With r2SCAN+rVV10, we obtain for the polar Pca2₁ phase of HfO2 with 6.25 cat.% Sc and compensating vacancies on 1.56% of O sites ((111) film, +2% biaxial strain, Hf30Sc2O63 SQS cell, single domain, axis 1 = long axis, axis 3 ∥ P (fluorite reference)) (remark: not checked against measurements) an elastic modulus C44 of 83 GPa, an elastic modulus C55 of 69 GPa and an elastic modulus C66 of 110 GPa. Calculations on an O atom (bonded to 2 In and 1 Ga; 2.46 Å from the defect) at interstitial H (charge -1; as H on metal; nearest metals In at 1.8 Å, In at 2.0 Å, Ga at 2.4 Å, In at 2.9 Å and In at 3.5 Å) in a-In-Ga-O (cation ratio In:Ga = 3:1) with LAK on r2SCAN geometries (remark: such values missed their lab check; a learned potential made the glass; usually not the lowest form at this charge; includes a lasting rearrangement of the glass) yield a ¹⁷O quadrupolar coupling constant C_Q of 4.57 MHz. With HSE06-D3(BJ)//r2SCAN+rVV10, we obtain for a full inhibitor layer of ethanol (bound by EtOH + OH* → C2H5O* + H2O) on amorphous TiO2 with 4.1 OH per 100 Å² of surface (4.1 molecules per nm² in a 1.46 nm² surface cell) (remark: r2SCAN+rVV10 missed its lab check on layers' densities and losses; one patch of a glass that a learned potential made; sensitive to the site) a layer-averaged reaction energy per molecule of -0.17 eV and a ΔE for re-adding the most weakly bound molecule to the layer of 0.08 eV. With HSE06 on r2SCAN+rVV10 geometries, we obtain for Hf0.5Zr0.5O2:Al (12.5 cat%) in the monoclinic P21/c phase with compensating V_O on 3.12% of sites (lattice-matched to the polar phase's (001) plane under 0% biaxial strain, own minimum-energy orientation, cation disorder from a single Hf14Zr14Al4O62 SQS) (remark: not checked against measurements) a calculated band gap (counting any defect levels) of 5.39 eV. With r2SCAN on HSE06 geometries, we obtain for Y on Si's site in diamond cubic Si [Fd-3m] (charge 0, spin 1/2, about C1 symmetry, nucleus: Y with 6 Si at 2.70 to 3.31 Å, part of the defect, 2.8 Å from the atom with the most spin) (remark: sensitive to the k-mesh) a N↑ − N↓ in the atom's Voronoi cell of 0.049 electrons. Calculations on formation of cyclo[CH2CH2CH2CH2CH]* and H* from cyclo[CH2CH2CH2CH2CH2]* on the Al3Sc(111) facet with Al/Sc termination with harmonic transition-state theory on RPBE//rev-vdW-DF2 yield a common logarithm of the rate constant of the back reaction in s⁻¹ per site, at 300 °C and unit coverages of 5.2 and a base-10 logarithm of the reactive sticking coefficient at 300 °C of -16.7. With PBEsol (partly with r2SCAN force constants) + T-matrix and Boltzmann transport, we obtain for a beryllium-for-aluminum substitution (BeAl) in alpha-Al2O3 (1E20 defects/cm3 of charge -1, Be relaxes away from the ideal site, no phonon scattering by carriers, direction-averaged) (remark: the same calculation in r2SCAN missed its lab check on dopants that give free carriers; the defect's scattering is probably a little low) a phonon thermal conductivity k_ph at 300 K for a Casimir length of 20 nm of 11.4 W/(m·K), a phonon thermal conductivity k_ph at 300 K for a Casimir length of 100 nm of 18.3 W/(m·K) and a phonon thermal conductivity k_ph at 300 K for a Casimir length of 1000 nm of 26.7 W/(m·K). With PBEsol on rescaled r2SCAN geometries, we obtain for interstitial phosphorus (P_i) in TiSi2 [Fddd] (most stable configuration, P chemical potential from PH3 (reactant) and H2 (product)) (remark: not checked against measurements; a lower, broken-up form of the interstitial isn't counted) a dissolution energy neglecting zero-point vibrations of 2.17 eV and a zero-point-corrected dissolution energy (zero-point term from r²SCAN) of 1.99 eV.